PET-OMat-S (machine-learned potential) run on LuLiSTe (R-3m) finished: formation enthalpy = -1.49 eV per atom